With r2SCAN+rVV10, we obtain for rhombohedral calcium iridium fluoride CaIrF$_6$ (No. 148) a bulk modulus K of 27 GPa.